First-principles data

Al on Hf's site next to La on Hf's site in HfZrO4 [Pc] (an ordered alloy, in its lowest form at each charge) was studied in DD-r²SCAN (remark: not checked against measurements), where its relaxation volume (charge -2, Fermi level at the valence band top) equals 10.0 Å³, its relaxation volume (charge -2, Fermi level at the conduction band bottom) equals 5.7 Å³, its slope of the formation energy with tensile biaxial strain in the (001) plane (charge -2, Fermi level at the valence band top) equals -164 meV/% and its slope of the formation energy with tensile strain under uniaxial stress along [100] (charge -2, Fermi level at the valence band top) equals -4 meV/%.